DFT results

Formula & Space group & Method & Result \\
\hline
Br6In2PuRb & P1 & r²SCAN+rVV10 & energy above hull 68 meV/atom; cohesive energy 3.30 eV/atom; density 4.60 g/cm³; formation energy with spin-orbit coupling -1.410 eV/atom \\
Co2FeTa & P4/mmm & r2SCAN & site moments (Ta) -0.35 μB; site moments (Fe) 2.34 μB; site moments (Co) 0.66 μB \\
AuMgZn & P63/mmc & r2SCAN & mean Bader charge (Mg) 1.61 e; mean Bader charge (Au) -1.66 e; mean Bader charge (Zn) 0.06 e \\
BaRh2Zn2 & I4/mmm & r2SCAN & wavelength (dip in reflectance) 720 nm; reflectance (dip in reflectance) 46 % \\